Computed values

Calculations on orthorhombic LaSnF7 [Pmmn] with r2SCAN+rVV10 yield a net moment of 0.00 μB/atom.